Formula, Case, Functional, Remark, Result
surface monovacancy on the (10-12) facet of hcp ruthenium, "without reconstruction, thermodynamically most stable termination", RPBE, the same calculation in r2SCAN missed its lab check on pure metals' adatoms, E_m (∥ [010]) 1.08 eV; diffusion activation energy (formation + migration) along [010] 1.84 eV; migration barrier across [010] 2.06 eV; overall activation energy of diffusion transverse to [010] (formation and migration combined) 2.82 eV
SiO2 on InGaZnO4 (both amorphous), "O vacancy with added H (charge +1; 0.4 Å into the amorphous SiO2 from the interface; nearest its centre are H at 0.0 Å, Si at 1.5 Å and Zn at 1.9 Å) in a stack", PBEsol on HSE06 geometries, atoms' shifts narrowly missed their lab check; one small model of the interface, "initial-state shift in the 2p binding energy of one silicon atom caused by the defect centered 1.5 Å away 0.50 eV; initial-state shift in the 2p binding energy of one zinc atom caused by the defect centered 1.9 Å away 0.77 eV; mean defect-induced chemical shift of the oxygen 1s binding energy (initial state, 2 atoms at 2.5 Å from the defect centre) 0.59 eV; initial-state shift in the 1s binding energy of one oxygen atom caused by the defect centered 2.6 Å away 0.42 eV; initial-state shift in the 1s binding energy of one oxygen atom caused by the defect centered 2.7 Å away 0.39 eV; mean initial-state O 1s core-level shift (CLS) in binding energy due to the defect for 2 atoms at 2.8 Å from its centre (lower in value of 2 inequivalent sets there) 0.45 eV"
the reaction Mo(C6H6)2* → Mo(C6H6)* + C6H6* on Si-terminated Mo3Si(110), -, rev-vdW-DF2, "this method missed its lab check; the path may rise further; only an estimate, as no saddle converged", activation energy (E_a) relative to the adsorbed reactant state 2.25 eV; saddle-point energy with respect to the gaseous reactant 1.27 eV
"single Sn adatom on hydroxylated α-Al2O3(0001), with 15.3 bridging OH per nm²", not reacted with the substrate, rev-vdW-DF2, the same calculation in r2SCAN+rVV10 missed its lab check; the program warned about an electronic state, "energy gain on adsorption of an isolated atom, E(slab) + E(free atom) − E(adatom/slab) 1.25 eV"